Simulation summary

Ga substituting for Pd in TaPd2 (Immm) (1 in 18) was studied in r2SCAN+SOC, where its density of states within about 0.4 eV of the Fermi level equals 0.527 states/eV per atom.